Simulation summary

crystal & space group & system & method & mean radial shift ⟨Δr⟩ of the defect's first neighbours (negative if inward) [Å] & max. displacement of host atoms [Å] \\
\hline
ordered Hf0.5Zr0.5O2 & No. 115 & V_O^{0} (site 2 of 2), 24-atom simulation cell, -0.75% equibiaxial strain parallel to (001) & DFT (LDA) & -0.041 & 0.076 \\
ordered Ta0.5Nb0.5P & No. 44 & Ta_Nb^{0}, 36 atoms per supercell & DFT-PBEsol & 0.001 & 0.004 \\